{"formula": "Li₅NbO₉Si₂", "sg": "No. 1", "xc": "r²SCAN", "density [g/cm^3]": 2.88, "energy relative to the most stable decomposition products [meV/atom]": 111, "cohesive energy per atom [eV per atom]": 5.54}